Simulation summary

Calculations on an atomically thin sheet of BiSb₃Te₄Se₂ with LDA (remark: doubtful: it includes the strain energy of another functional's geometry) yield an energy of mixing from Bi2Te2Se and Sb2Te2Se as such sheets of 5.011 meV/atom.
Calculations on a sheet of Bi3SbTe4Se2 with LDA (remark: doubtful: it includes the strain energy of another functional's geometry) yield an energy of mixing from Bi2Te2Se and Sb2Te2Se as such sheets of 4.029 meV/atom.